Simulation summary

Task: estimate the DFT (PBE) result for a neutral O interstitial defect in ZnSe (cell size N_atoms = 32).
Answer: greatest distance moved by any host atom 0.742 Å

Q: What does DFT (PBEsol) give for neutral interstitial In in InGaPSb (space group R3m) (cell size N_atoms = 28)?
A: The greatest distance moved by any host atom is 2.611 Å.

Q: What does DFT (PBEsol) give for a neutral B interstitial defect in TaNb₃C₄ (space group P6̄m2) (cell size N_atoms = 32)?
A: The greatest distance moved by any host atom is 0.577 Å.

Q: What does r²SCAN+D3(BJ) give for neutral interstitial Zr in ZrTe₅ (space group Cmcm) (cell size N_atoms = 36)?
A: The greatest distance moved by any host atom is 0.425 Å.

Q: What does r2SCAN meta-GGA give for a neutral Li interstitial defect in cubic Hf₃N₄ (cell size N_atoms = 28)?
A: The greatest distance moved by any host atom is 0.191 Å.

Task: estimate the DFT (PBE) result for a neutral O vacancy (site 2 of 4) in MgHfTa₂O₈ (space group C2) (cell size N_atoms = 24).
Answer: greatest distance moved by any host atom 0.101 Å

Task: estimate the DFT (PBEsol) result for neutral interstitial Ga in InGaO₃ (space group R3̄) (cell size N_atoms = 40).
Answer: greatest distance moved by any host atom 1.401 Å

Task: estimate the DFT (PBEsol) result for a neutral C interstitial defect in Cu3Au-type MnNi₃ (cell size N_atoms = 32).
Answer: greatest distance moved by any host atom 0.081 Å

Task: estimate the DFT (PBEsol) result for a neutral O vacancy in HfO₂ (space group P4₂/nmc) (cell size N_atoms = 24).
Answer: greatest distance moved by any host atom 0.073 Å

Q: What does DFT (PBEsol) give for neutral interstitial Sb in Al₄As₃Sb (space group Cm) (biaxial ε∥ = +1.2%, (101̄0) plane in the ordered lattice's basis, cell size 32 atoms)?
A: The greatest distance moved by any host atom is 1.489 Å.

Task: estimate the r2SCAN meta-GGA result for neutral interstitial Si in Sr₃CaSi₈ (space group R32) (cell size N_atoms = 24).
Answer: greatest distance moved by any host atom 1.281 Å

Q: What does r2SCAN meta-GGA give for a neutral H interstitial defect in AgCu₃O₂ (space group R3̄m) (cell size N_atoms = 24)?
A: The greatest distance moved by any host atom is 0.408 Å.

Task: estimate the DFT (PBEsol) result for neutral interstitial N in ZrN (space group P6₃/mmc) (cell size N_atoms = 36).
Answer: greatest distance moved by any host atom 0.653 Å

Task: estimate the DFT (PBE) result for neutral interstitial Pb in Pb₂SnS₂Se (space group P3m1) (cell size N_atoms = 24).
Answer: greatest distance moved by any host atom 1.159 Å

Task: estimate the DFT (PBEsol) result for a neutral C interstitial defect in Ru (cell size N_atoms = 36).
Answer: greatest distance moved by any host atom 0.100 Å

Task: estimate the r2SCAN meta-GGA result for a neutral H interstitial defect in HfVN₂ (space group P6̄m2) (cell size N_atoms = 32).
Answer: greatest distance moved by any host atom 0.162 Å